First-principles data

When rhombohedral Ba3La2Y2O9 [R3, no. 146] is calculated with mBEEF (remark: doubtful: it includes the strain energy of another functional's geometry), the mixing energy relative to Ba3Y4O9 and Ba3La4O9 in the R3 structure is -3.813 meV/atom.